Calculated properties

| crystal | symmetry | method | result |
|---|---|---|---|
| PdV4Te8 | R-3m, #166 | r²SCAN+rVV10 | first-neighbor distance r(V–Te) 2.73 Å; first-neighbor distance r(Pd–Te) 2.76 Å |
| CrFeAs2 | Pnnm, #58 | r2SCAN | total magnetic moment per atom 1.4 μB per atom |
| NpIBr3 | Pmma, #51 | r²SCAN+rVV10 | average atomic basin volume of neptunium from Bader analysis 20.2 Å3; average atomic basin volume of iodine from Bader analysis 50.2 Å3; average atomic basin volume of bromine from Bader analysis 37.8 Å3 |
| Li2MgPuO4 | I-4m2, #119 | r²SCAN+U | unsigned on-site spin magnetic moment (Pu, w/ SOC) 3.35 μ_B |
| Sr2Rh | Pnma, #62 | r2SCAN | mean atomic volume 30 Å³/atom |
| Rb2Ga2Se3 | C2/m, #12 | r²SCAN+SOC | VB spin splitting 0.00 meV; valence-band linear Rashba/Dresselhaus spin-splitting coefficient 0.00 eV Å; SOC-induced conduction-band spin splitting 0.00 meV; spin-splitting parameter α of the conduction band 0.00 eV Å |
| Ta3Ga | Cmcm, #63 | r2SCAN | first-neighbor distance r(Ta–Ga) 2.75 Å; Ta–Ta nearest-neighbor distance 2.80 Å |
| Ca2Ag3Al | P63/mmc, #194 | r2SCAN | CIE 1976 lightness 87; CIELAB red-green coordinate a* -1; b* 5; CIELAB chroma 5 |
| Ba2BiGa11O20 | Cm, #8 | HSE06 | theoretical band gap 4.9 eV |
| MgHgS2 | I-42d | r2SCAN | valence-band separation Ev1 − Ev2 0.00 eV |
| PuTi2O6 | C2/m, #12 | r2SCAN | conduction-band effective mass at 3° from the c axis 3.4 m0; conduction-band effective mass along b 15 m0; CB effective mass me* at 3° from the a* direction 17 m0 |
| NaCeClF4 | C2/m | HSE06 | theoretical minimum direct band gap 2.34 eV; bandgap calculated with spin–orbit coupling (SOC) 2.21 eV; theoretical direct gap Eg,dir with spin-orbit coupling included 2.22 eV |